formula, case, theory, remark, result
otherwise H-covered Ge(001)-2×1, "reaction Si2H5* + H* → SiH2* + SiH4(g) (elimination from an adsorbed fragment; the group's SiH3 leaves with the other site's H, and its Si atom bonds to that site) at neighbouring atoms of two dimers in one row (Ge-Si2H5 and Ge-H), 2.56 nm² cell", HSE06-D3(BJ)//r²SCAN+rVV10 with a ωB97M-V cluster correction, not checked against measurements; a lower path may exist, ΔE‡ 2.50 eV; activation energy of the reverse reaction starting from the adsorbed products 1.61 eV
α-cristobalite SiO2(101) with a surface chlorine density of 4.9 nm⁻², "etch step (*O)2SiCl2 + HF(g) → (*O)SiCl2F + *OH (HF breaking the Si-O back bond; once the site has reacted with 1 HCl), supercell cross-section 1.63 nm²", RPBE//r²SCAN+rVV10, r2SCAN+rVV10 missed its lab check on barriers, "energy barrier from the adsorbed reactants to the transition state 1.37 eV; ΔE‡ measured from the separated reactants 1.54 eV; reverse barrier 0.89 eV; Ea,overall (largest value of later-state energy minus earlier-state energy) 1.54 eV"
"Si(111), with one H on each top Si atom", "etch step (*Si)2SiF2 + HF(g) + NH3(g) → (*Si)SiF3 + *SiH + NH3(g) (HF breaking the Si-Si back bond, with NH3 as the proton's relay; once the site has reacted with 1 HF), 1.15 nm² cell", RPBE//r²SCAN+rVV10, r2SCAN+rVV10 missed its lab check on barriers, intrinsic activation energy (relative to the adsorbed reactant) 1.16 eV
(0001) surface of β-Si3N4 covered with NH2 (6.0 nm⁻²) and NH (6.0 nm⁻²), "reaction N-H* + SiMe(OMe)3 → N-SiMe(OMe)2* + MeOH (first ligand exchange), slab area 1.50 nm² per cell", r²SCAN+rVV10, this method missed its lab check on barriers; a higher saddle may lie on the way, "Ea (from the adsorbed state) 1.12 eV; E(TS) − E(separated reactants) 0.43 eV; Ea,rev (from adsorbed products) 0.68 eV; overall barrier for reaction and desorption, taken as the largest uphill energy difference from any earlier to any later state 1.12 eV"